DFT results

Task: estimate the DFT-PBEsol result for the band of the bend of OH bonded to Ga and In (the 2nd highest in wavenumber of 4 such; one mode per cell) at the reacting site after the step O-H* + WF6 → O-WF5* + HF on a-InGaZnO4 (6.9 OH/nm²) (A_cell = 1.2 nm²) (remark: not checked against measurements; one small patch, and a learned potential made the glass; the product may have lower forms).
Answer: out-of-plane IR intensity per cell 1.5 km/mol

Task: estimate the DFT-PBEsol result for the band of the Si-O stretch of OH bonded to Si (one mode per cell) at the reacting site after the step O-H* + Ir(EtCp)(cod) → O-Ir(cod)* + EtCpH (cod = 1,5-cyclooctadiene) on α-cristobalite SiO2(101) slab bearing 4.9 single silanols (≡Si-OH) per square nanometer of surface (A_cell = 1.6 nm²) (remark: not checked against measurements; another conformer than in r2SCAN+rVV10; the product may have lower forms).
Answer: out-of-plane IR intensity per cell 30 km/mol

Task: estimate the rev-vdW-DF2 result for the band of the scissor of NH2 bonded to Ga and Hf (mixed with the scissor of NH2 bonded to Ga; one mode per cell) at the reacting site after the step N-H* + HfCl4 → N-HfCl3* + HCl on GaN(10-10) slab with a single H adsorbed on every top-layer N and a single NH2 on every top-layer Ga (A_cell = 1.0 nm²) (remark: not checked against measurements; the product may have lower forms).
Answer: out-of-plane IR intensity per cell 2.2 km/mol

Q: What does DFT-PBEsol give for the band of the symmetric Cu-O stretch of O bonded to three Cu and Ru (2 modes per cell) at the reacting site after the step RuO4 → RuO3* + O* on pristine Cu(111) slab (A_cell = 0.9 nm²) (remark: not checked against measurements; the product may have lower forms)?
A: The out-of-plane IR intensity per cell is 2.0 km/mol.

Task: estimate the DFT-PBEsol result for the band of the rock of CH3 bonded to Si (the higher in wavenumber of 2 such; 3 modes per cell) at the reacting site after the step O-H* + SiMe3(NMe2) → O-SiMe3* + HNMe2 on hydroxyl-terminated hexagonal La2O3(0001) with a surface OH density of 10.0 nm⁻² (A_cell = 1.2 nm²) (remark: not checked against measurements; one of several forms of this termination; the product may have lower forms; rough, from few k-points).
Answer: IR band intensity per simulation cell (sum over both field directions parallel to the surface) 300 km/mol

Task: estimate the r2SCAN+rVV10 result for the band of the bend of SiH bonded to three Si (2 modes per cell) at the reacting site after the step Cl* + H* → HCl(g) (at two top atoms that face each other across a trough (Ge-Cl and Ge-H)) on otherwise H-covered Si(110) (1.3 nm² cell) (remark: not checked against measurements; the product may have lower forms).
Answer: out-of-plane IR intensity per cell 1.1 km/mol

Task: estimate the DFT-PBEsol result for the band of the C-H stretch of CH3 bonded to Si (the higher in wavenumber of 2 such; one mode per cell) at the reacting site after the step SiMe3(NMe2) → SiMe3* + NMe2* on bare β-Si3N4(0001) (1.5 nm² cell) (remark: not checked against measurements; the product may have lower forms).
Answer: out-of-plane IR intensity per cell 0.0 km/mol

Task: estimate the r2SCAN+rVV10 result for the band of the antisymmetric C-H stretch of CH3 bonded to Ru and Si (2 modes per cell) at the reacting site before the step SiMe3* → SiMe2* + Me* (earlier: SiMe3(NMe2) dissociates at its bond to NMe2) on pristine Ru(0001) slab (A_cell = 1.0 nm²) (remark: not checked against measurements).
Answer: out-of-plane IR intensity per cell 0.0 km/mol